Computed values

CuCr2S4 (space group Fd-3m), transition: Curie by r2SCAN linear response -> Curie temperature TC in the mean-field approximation (linear-response method) 446 K, Curie-Weiss temperature from linear response 446 K, width of the magnon spectrum calculated by linear response 122 meV; vs measured: Curie-Weiss temperature 390 K (spinel)